CuGaTeS (I2$_1$2$_1$2$_1$, no. 24), absolute temperature 600 K | r²SCAN | median phonon mean free path for heat conduction 47 nm | median speed of heat-carrying phonons 2.2 km s⁻¹ | κ-weighted median phonon relaxation time 20 ps
MnRhTiSe$_4$ (Cm, no. 8) | r²SCAN | F$_{vib}$(50 K) 28 meV atom⁻¹ | F$_{vib}$(100 K) 24 meV atom⁻¹ | F$_{vib}$(200 K) 4 meV atom⁻¹ | F$_{vib}$(298 K) -27 meV atom⁻¹ | F$_{vib}$(600 K) -166 meV atom⁻¹ | F$_{vib}$(1000 K) -410 meV atom⁻¹
Ca3SF3 (R-3), at 600 K | r²SCAN | cubic-to-harmonic force ratio in percent at classical thermal displacements 28 | percent 4-phonon contribution to τ⁻¹ of heat-carrying phonons 13 | coherences' conductivity κ$_C$ as a percentage of total lattice thermal conductivity 28
ScTe$_4$ (P4/mcc, no. 124) | PBEsol+SOC | plasma frequency along the a axis 3.8 eV | c-axis plasma frequency 0.79 eV